DFT results

HSE06 predicts that ordered MnIn0.5Ga0.5 [P4/mmm] (on the lattice of Ti2InGa) has a lowest optical phonon frequency at Γ (imaginary shown as negative) of 80.68 1/cm.
optB86b-vdW predicts that Y6Co4NiPd [I4/mmm] has a total magnetic moment per atom of 0.18 μB per atom.
HSE06 gives Ti6GaSi [P-6m2] a formation energy from the elements of -0.42 eV per atom.
r²SCAN predicts that Mg2Zn2SnPbO8 [C2/m] has an electron effective mass of 0.27 m_0.
Experimentally, SrBi2O6 (P-31m) has an optical gap of 2.0 eV (diffuse reflectance). HSE06 predicts that SrBi2O6 [P-31m] has a calculated band gap E_g of 2.92 eV.
GGA-PBEsol gives Mn2Ru4Al3In3 [I4/mmm] (on the lattice of Mn2Fe4Al3In3) (remark: doubtful: two programs disagree under PBEsol) an average DOS within approximately ±0.4 eV of the Fermi level of 0.885 states/eV per atom and a largest atomic spin magnetic moment of 2.685 μB.
HISS predicts that CdZnPb2As4 [I-4] has a calculated band gap E_g of 0.00 eV.
HSE06 gives distrontium cuprate (Sr2CuO3) [Immm] (+2% biaxial strain in the (010) plane) an average DOS within approximately ±0.2 eV of the Fermi level of 0.092 states/eV per atom, a strain energy per atom of 6.635 meV/atom and a ⟨σ_∥⟩ (tension positive) of 3.546 GPa.
r²SCAN predicts that ordered Ge0.625Si0.375 [Pm] (+1.2% biaxial strain in the (001) plane) has a lowest optical phonon frequency at Γ (imaginary shown as negative) of 69.69 1/cm.
r²SCAN gives Ag3CuIn2 [Pm] a volume per atom of 17.9 Å³/atom.
HSE06 predicts that SnGe3Se2Te2 [R3m] has an electron effective mass of 0.24 m_0.
r²SCAN gives Zn7SeTe6 [R3m] a reciprocal of the direction-averaged inverse hole effective mass of 0.254 m_0.
LDA gives L10 MgIn a calculated band gap E_g of 0.00 eV.
r²SCAN predicts that ZrTiGe2 [P2/m] has a ρ of 6.687 g/cm^3, an average nearest-neighbor distance of 2.658 angstrom, an a-axis lattice constant of 3.105 angstrom, a lattice parameter b of 3.757 angstrom, a length of lattice vector c of 6.227 angstrom and a β angle of the conventional unit cell of 103.6 degrees.
HISS gives Ti10PbSi [C2/m] a volume per atom of 17.0 Å³/atom.
r²SCAN predicts that MgAgGaTe3 [Cm] (remark: without LO-TO splitting) has a top zone-centre optical mode of 263 1/cm.
PET-OMat-S (machine-learned potential) predicts that Ti4PdPt3Ge4 [P-43m] has a formation energy from the elements of -0.81 eV per atom.
HSE06 gives Ru3As2P10 [P1] a ρ of 5.302 g/cm^3, an average nearest-neighbor distance of 2.225 angstrom, an a-axis lattice constant of 4.742 angstrom, a lattice parameter b of 7.239 angstrom, a length of lattice vector c of 7.602 angstrom and an average distance between P and its 4 nearest neighbours of 2.289 angstrom.
PET-OMat-S (machine-learned potential) gives Mg2Zn3CdSe6 [P1] a volume per atom of 25.7 Å³/atom.
GGA-PBEsol gives Sc3In3ZrSe8 [R-3m] a lowest optical phonon frequency at Γ (imaginary shown as negative) of 36.16 1/cm.
r²SCAN predicts that In4N2PSb [P3m1] (-2% biaxial strain in the (0001) plane) (remark: without LO-TO splitting) has a top zone-centre optical mode of 509 1/cm.
SG4 predicts that LiNi2P2 [I4/mmm] has a calculated band gap E_g of 0.00 eV.
PET-OMAD-S (machine-learned potential) predicts that RhSi2 [Fm-3m] has a formation energy from the elements of -0.57 eV per atom.
LDA predicts that Hg2OS [Cm] (on the lattice of Cd2OS) has a calculated band gap E_g of 0.00 eV.
HSE06 gives Sn2PbSi [P-6m2] (-3% uniaxial strain along [0001]) a strain energy per atom of 8.725 meV/atom and a uniaxial stress (tension positive) of -2.880 GPa.
MS2 predicts that ordered Sr0.5Ca0.5O [I41/amd] (remark: doubtful: it includes the strain energy of another functional's geometry) has a formation energy from the elements of -2.95 eV per atom.
AM05 predicts that lithium iodate (LiIO3) [P63] (at 5 GPa) has a calculated minimum direct energy gap of 2.520 eV.
WC predicts that Ca2Co3Au [R-3m] has a total magnetic moment per atom of 0.63 μB per atom.
PET-OMAD-S (machine-learned potential) predicts that SrMgIn2 [Fm-3m] has a formation energy from the elements of -0.31 eV per atom.
r²SCAN gives Sc3Ru2Au [P4/mmm] (remark: doubtful) an isotropically averaged Drude plasma energy of 4.388 eV and an intraband plasma energy for polarisation parallel to the basal plane of 4.248 eV.
GGA-PBEsol gives AlB2-type TiB2 [P6/mmm] an average DOS within approximately ±0.4 eV of the Fermi level of 0.138 states/eV per atom, an isotropically averaged Drude plasma energy of 3.589 eV, an intraband plasma energy for polarisation parallel to the basal plane of 3.696 eV, a directionally averaged resistivity–mean free path product of 22.92 10⁻¹⁶ Ω m², a basal-plane ρλ of 21.05 10⁻¹⁶ Ω m² and a product of resistivity and electron mean free path along the c direction of 27.87 10⁻¹⁶ Ω m².
GGA-PBEsol predicts that Cs2PdTe2 [Immm] has a static dielectric constant κ of 10.8.